Calculated properties

* CuRhTi in Pnma: DFT-r2SCAN average QTAIM charge of Ti 1.47 e, average QTAIM charge of Rh -1.20 e, average QTAIM charge of Cu -0.27 e
* InRh4Mg2Ge in P4/mmm: DFT-r2SCAN average QTAIM charge of Mg 1.61 e, average QTAIM charge of Rh -0.99 e, average QTAIM charge of In 0.48 e, average QTAIM charge of Ge 0.25 e
* Rh3MnCa2As4 in P-4m2: DFT-r2SCAN average QTAIM charge of Ca 1.43 e, average QTAIM charge of Mn 0.76 e, average QTAIM charge of Rh -0.57 e, average QTAIM charge of As -0.48 e
* C12H6N2S3 in P-1: r2SCAN+rVV10 average QTAIM charge of C 0.10 e, average QTAIM charge of H 0.10 e, average QTAIM charge of N -1.27 e, average QTAIM charge of S 0.24 e
* Mg6Ag5Sn in Immm: DFT-r2SCAN average QTAIM charge of Mg 1.55 e, average QTAIM charge of Ag -1.54 e, average QTAIM charge of Sn -1.59 e
* C18H38FeN14Ni in P-1: r2SCAN+rVV10 average QTAIM charge of Ni 1.14 e, average QTAIM charge of Fe 1.04 e, average QTAIM charge of C 0.49 e, average QTAIM charge of N -1.31 e, average QTAIM charge of H 0.20 e
* C12H14CdN4O6 in P-1: r2SCAN+rVV10 average QTAIM charge of Cd 1.38 e, average QTAIM charge of C 0.66 e, average QTAIM charge of O -1.26 e, average QTAIM charge of N -1.30 e, average QTAIM charge of H 0.25 e
* Hg3MgLi2 in P4/mmm: DFT-r2SCAN average QTAIM charge of Li 0.87 e, average QTAIM charge of Mg 1.54 e, average QTAIM charge of Hg -1.09 e
* PdRhBaSb2 in P4/nmm: DFT-r2SCAN average QTAIM charge of Ba 1.27 e, average QTAIM charge of Rh -0.76 e, average QTAIM charge of Pd -0.51 e, average QTAIM charge of Sb -0.01 e
* Ti6C2N in P42/mnm: DFT-r2SCAN average QTAIM charge of Ti 1.15 e, average QTAIM charge of C -2.42 e, average QTAIM charge of N -2.06 e
* Pt3Pd3Rh2 in Immm: DFT-r2SCAN average QTAIM charge of Rh 0.18 e, average QTAIM charge of Pd 0.08 e, average QTAIM charge of Pt -0.21 e
* C7H3Cl2N in C2/m: r2SCAN+rVV10 average QTAIM charge of C 0.19 e, average QTAIM charge of H 0.11 e, average QTAIM charge of N -1.25 e, average QTAIM charge of Cl -0.21 e